Simulation summary

ZnSnAsP [Cc, #9] was studied in r2SCAN meta-GGA, where its ωLO,max equals 344 cm-1.